Calculated properties

| Compound | Symmetry | System | Functional | Remark | Result |
|---|---|---|---|---|---|
| bare Ru(0001) surface | - | reaction [C5HF6O2]* + HfCl4 → Cl* + [C5HF6O2]HfCl3* at a full inhibitor layer of hexafluoroacetylacetone (enol) (bound by Hhfac → C5HO2F6* + ½ H2; 2.5 per nm²), supercell area of 1.57 nm² | optB88-vdW//r2SCAN+rVV10 | not checked against measurements; from a constrained structure, not a true saddle; the top may be a constrained point on the way into the layer | apparent barrier (transition state vs. separated reactants) 0.38 eV |
| amorphous indium gallium zinc oxide with an atomic ratio of In:Ga:Zn = 1:3:2 | - | Ga atom (neighbours O at 1.82, 1.84 and 1.88 Å; nearest metal Ga at 2.85 Å; 1.9 Å from the defect) with the most spin in its sphere at an O vacancy (charge +1; the missing O was bonded to 3 Ga; nearest metals Ga at 1.7 Å, Ga at 1.9 Å, Ga at 2.2 Å, Ga at 3.4 Å and Ga at 3.5 Å) | r²SCAN | a learned potential made the glass; this form is never the stable one in HSE06 | s-like net spin within the atom's PAW radius 0.077 electrons; on-site p spin magnetisation within the PAW radius 0.100 electrons; on-site d spin population (PAW sphere) 0.008 electrons |
| stack of α-In2Se3-type Ga2Se3 (fourfold side down), α-In2Se3-type Ga2Se3 (fourfold side up) and α-In2Se3-type Ga2Se3 (fourfold side down) (bottom to top) in AbBcA BaCcB CaAbC stacking | - | stacking written from the bottom layer up, anion sites capitalized | r2SCAN+rVV10 | not checked against measurements | projected weight of the lowest-energy conduction band state on layer 2 from the bottom 46 %; projected weight of the lowest-energy conduction band state on layer 3 from the bottom 39 % |
| rutile GeO$_2$ | P4$_2$/mnm | F incorporated on the O sublattice (FO), defect charge of +1 | r²SCAN | - | F displacement from the ideal lattice site 0.01 angstrom |
| monoclinic ZrO2 | P21/c | vacancy on O's site, fourfold O site, charge +2 | HSE | a lower structure may have been missed; this charge state may not be the stable one | shortest vacancy–O distance 2.24 angstrom; radial distance r from the vacancy to the 2nd nearest of its neighbouring O atoms 2.29 angstrom; shortest vacancy–Zr distance 2.35 angstrom; radial distance r from the vacancy to the 2nd nearest of its neighbouring Zr atoms 2.38 angstrom; distance of the 3rd through 4th nearest zirconium atoms from the vacant lattice site 2.41 angstrom; radial distance r from the vacancy centre (3rd nearest O atom) 2.45 angstrom |
| the reaction Ni(Me-amd)2* → Ni(CH3NC(CH2)NCH3)(Me-amd)* + H* on Si-terminated NiSi2(111) | - | Me-amd: N,N'-dimethylacetamidinate | optB88-vdW//rev-vdW-DF2 | the same calculation in rev-vdW-DF2 missed its lab check | E$_{TS}$ − E$_{IS}$, with the adsorbed reactant as initial state 1.01 eV; transition-state energy relative to the gas-phase reactant -3.09 eV |
| gaseous tetrakis(ethylmethylamido)titanium (Ti(NEtMe)4) | - | Ti atom (bonded to 4 N), isolated molecule | HSE06 ΔSCF on r2SCAN+rVV10 geometries | its calibration, in a metal, may not carry over; less sure for a transition metal in a compound | binding energy E$_b$ of the titanium 2p3/2 level with respect to the vacuum level on a scale anchored to one measured peak 460.46 eV |
| thermal ALD of TiSi2 on Si-terminated C54-TiSi2(111) from Ti(CH3)2Cp2, then Si3H8 | - | doses: 10 Pa for 2 s then 100 Pa for 10 s, with 5 s purges | a mean-field microkinetic model on optB88-vdW//rev-vdW-DF2 (worse than guessing on published processes) | this model missed its lab check; the model has no sink for the precursor's carbon, so any that stays limits growth; saturation is unsure, as dense layers rebuild the surface; no growth of TiSi2, with solid SiC favoured; that may be false, as this functional puts deposition too far uphill; not yet steady | net growth per cycle (GPC) of Si at 400 °C 0.00 atoms/nm²; net growth per cycle (GPC) of Ti at 400 °C 0.00 atoms/nm² |